Within PBE, germanium substituting for aluminum (GeAl) in a sheet of AlCl₃ (aluminum chloride) (dopant: Ge, 12.5%) is found to have a net spin magnetization integrated over the cell of 1 μ_B and a max. atomic spin moment m_s of 0.240 μ_B.
A neutral Zr vacancy in HfZr in P-6m2 (36-atom cell) was studied in PBE, where its density of states within about 0.4 eV of the Fermi energy equals 1.026 states/eV per atom.
Niobium substituting for zirconium (NbZr) (site 2 of 2) in HfZrH₄ (hafnium zirconium hydride) in Imma (1 out of 4) was studied in PBE, where its density of states within about 0.4 eV of the Fermi energy equals 0.294 states/eV per atom.
Within PBEsol, the (001) surface of ruthenarsenite (RuAs) (d_slab = 6.3 Å) is found to have a WF of 5.0 eV.
Within RPBE, the (11-20) surface of Mg2CdZnS4 in P3m1 (6.0 Å film) is found to have an E_vac − E_VBM of 5.9 eV.
Within PBE, zirconium substituting for hafnium (ZrHf) in MoHfCN in P3m1 (1 out of 9) (remark: doubtful: it includes the strain energy of another functional's geometry) is found to have a ΔE_sub of 0.1 eV.
Within PBEsol, cubic NbC is found to have a density of states within about 0.2 eV of the Fermi energy of 0.360 states/eV per atom and a mean carrier speed at the Fermi energy of 8.180 10⁵ m/s.
Within r2SCAN+D3(BJ), GaInO₃ (gallium indium oxide) in R-3 is found to have a calculated bandgap energy of 2.5 eV. Experiment gives GaInO3 (β-Ga2O3 type, C2/m) a band gap of 3.3 eV (approximate).
The (11-20) surface of Al₄PAs₂Sb in P3m1 (d_slab = 8.2 Å) was studied in r2SCAN, where its surface energy σ equals 0.7 J/m².
The (11-20) surface of SnGe₂S₃ in P3m1 (d_slab = 3.8 Å) was studied in HSE06, where its CBM depth below vacuum equals 3.6 eV.
The neutral lithium interstitial (Liᵢ) in LaYCl₆ (lanthanum yttrium chloride) in P-6 (relative to the pure elements, supercell of 24 atoms) was studied in LDA (remark: doubtful: it includes the strain energy of another functional's geometry), where its ΔE_f equals -0.2 eV.
A neutral vacant magnesium site (VMg) (next to 3 Ge and 9 Mg) in Mg₅Ge (magnesium germanide) in R32 (24-atom simulation cell, Mg-rich chemical potentials) was studied in PET-OMat-S (machine-learned potential), where its ΔE_f equals 0.4 eV.
Zinc substituting for aluminum (ZnAl) in intermetallic Li₂PdAl in F-43m (1 out of 8) was studied in vdW-DF-cx (remark: doubtful: it includes the strain energy of another functional's geometry), where its ΔE_sub equals 0.3 eV.
A neutral vacant zinc site (VZn) (site 1 of 2) in HgZn₂S₃ (mercury zinc sulfide) in P6₃mc (36-atom host supercell) was studied in LDA, where its calculated largest gap near E_F equals 0.735 eV and its calculated ε(lowest unoccupied) − ε(highest occupied) equals 0.000 eV.
Within LDA, TiIrO₄ (titanium iridium oxide) in Cmmm is found to have a density of states within about 0.4 eV of the Fermi energy of 0.346 states/eV per atom.
Rb₄IrAuC₄ (rubidium iridium gold carbide) in P-3m1 was studied in PBE, where its calculated smallest direct gap equals 0.558 eV.
Within PBE, germanium substituting for nitrogen (GeN) (next to 2 Si) in Hf₃Si₃N₈ in R3 (1 out of 16) is found to have a lattice parameter c of 6.782 Å, an average nearest-neighbor distance at the 2-coordinate dopant site of 2.325 Å and a per-atom volume change ΔV/V_0 of 5.257 %.
A (001) film of SrSnP (about 9 Å thick (on the ordered crystal's own axes), with Pb for the outermost Sn) was studied in WC, where its WF equals 4.2 eV.
A two-dimensional crystal of Ga₂TeSe in P3m1 (4-layer stack) was studied in PBE+D3(BJ), where its mean distance to the closest neighbouring atom equals 2.517 Å, its thickness t measured between outermost atomic centres equals 29.00 Å and its mean layer spacing equals 7.992 Å.
cubic pyrochlore Y₂Ge₂O₇ was studied in PBE, where its lattice constant a equals 10.02 Å.
Al4As3P in P-43m was studied in PBE0@PBE, where its calculated bandgap energy equals 2.6 eV.
HfTi₃N₄ (hafnium titanium nitride) in Pm-3m was studied in PBEsol, where its density of states within about 0.4 eV of the Fermi energy equals 0.401 states/eV per atom.
Sulfur substituting for bromine (SBr) in a sheet of MoAsBr (1 out of 12) was studied in HSEsol, where its calculated largest gap near E_F equals 0.931 eV, its calculated ε(lowest unoccupied) − ε(highest occupied) equals 0.431 eV and its max. atomic spin moment m_s equals 0.158 μ_B.
The (100) surface of intermetallic YMnAl in P4/nmm (d_slab = 6.3 Å) was studied in LDA, where its density of states within about 0.2 eV of the Fermi energy equals 0.827 states/eV per atom, its spin polarisation in the vicinity of the Fermi level equals 0.09 % and its max. atomic spin moment m_s equals 2.308 μ_B.
Within r2SCAN, a two-dimensional crystal of ZrTiNTe₂ in R3m (1 layer thick) is found to have a density of states within about 0.2 eV of the Fermi energy of 0.387 states/eV per atom.
MnFeO₃ (manganese iron oxide) in R3c was studied in PBEsol (remark: not the ground state), where its calculated bandgap energy equals 0.0 eV.
Within PBEsol, the (010) surface of PdNiGe2 in Pmc21 (6.0 Å film) is found to have a WF of 4.3 eV.
Within r2SCAN+D3(BJ), Ag₄Mg₂SiGeTe₈ in C2 (remark: doubtful: it includes the strain energy of another functional's geometry) is found to have an excess enthalpy over a mechanical mixture of I-4 MgAg₂GeTe₄ and I-4 MgAg₂SiTe₄ of 0.422 meV/atom.
Sn₂GeSi₅ in Cm was studied in PBE, where its lattice constant a equals 7.081 Å, its b lattice parameter equals 4.094 Å, its lattice parameter c equals 13.66 Å, its volumetric mass density equals 3.836 g cm⁻³, its mean distance to the closest neighbouring atom equals 2.451 Å and its mean nearest-neighbour (NN) distance of germanium for a coordination number of 4 equals 2.541 Å.
The (001) surface of CrB (chromium boride) in Cmcm (d_slab = 7.2 Å) was studied in PBEsol, where its density of states within about 0.2 eV of the Fermi energy equals 0.839 states/eV per atom, its spin polarisation in the vicinity of the Fermi level equals 14.79 % and its max. atomic spin moment m_s equals 1.293 μ_B.
Sr substituting for Ca in CaIn2 in P63/mmc (1 in 12) was studied in PBE, where its density of states within about 0.4 eV of the Fermi energy equals 0.205 states/eV per atom.
Within PBE+D3(BJ), a two-dimensional crystal of Sb₂SSeTe in Pm (1 layer thick) is found to have a reciprocal of the direction-averaged inverse hole effective mass of 0.531 mₑ.